Simulation summary

Formula; Space group; System; Method; Remark; Static εr; experiment
KLiMgTe2; P3m1; -; PBEsol; -; 8.1; -
copper(I) tetracyanoborate; P-43m; +2.4% biaxial strain in the (111) plane, other dimensions held; r²SCAN; -; 3.2; -
RbMgAsBr3Cl3; P1; -; PBEsol; -; 9.9; -
NaYIn2Br6; R3; +3.6% shear strain between [0001] and [11-20]; PBEsol; -; 12.5; -
SrMgO2; P4/nmm; -; r²SCAN; -; 18.7; -
PbGe2Te3; Cm; +2% biaxial strain in the (001) plane; r²SCAN; doubtful; 42.3; -
8H-SiC; P63mc; +3% uniaxial strain along [1-100], other dimensions held; PBEsol; -; 10.8; unstrained SiC (4H, P63mc): static permittivity = 9.66 (300 K)
PbCd3Se4; I-42m; -; PBEsol; -; 11.6; -
ordered Mg0.5Cd0.5S0.5Se0.5; Pmc21; -; r²SCAN; -; 7.9; -
CaAlTaO5; C2/c; -; PBEsol; -; 31.7; -
Li2InGaSe4; I-4; at 8 GPa; r²SCAN; -; 7.9; -
Na2CsNbO4; I-42m; -1% biaxial strain in the (001) plane; PBEsol; -; 6.7; -